Calculated properties

[RPBE//r2SCAN+rVV10] bare GaSb(110), etch step (*Sb)2(*SbF)GaF → the surface without it + GaF(g) (GaF leaving; once the site has reacted with 1 F2), 1.58 nm² cell (remark: not checked against measurements): energy change of reaction through to fully separated products = 0.85 eV, energy change on desorption of the gaseous product = 0.37 eV
[r²SCAN] wurtzite GaN, Si_Ga–Cd_Ga center, charge 0, C1 symmetry, local vibrational mode: the 3rd highest of 10 found about its light atoms, mainly a stretch of N-Si (remark: the defect has a further local mode, which wasn't calculated; may lie within the host's longitudinal optical band): squared amplitude of the normalised mass-weighted eigenvector on one N atom at a distance of 1.78 Å from the defect Si = 0.57, mode kinetic energy fraction on the defect Si = 0.15, squared amplitude of the normalised mass-weighted eigenvector on one N atom at a distance of 1.79 Å from the defect Si = 0.02, mode KE fraction on one nearby N = 0.02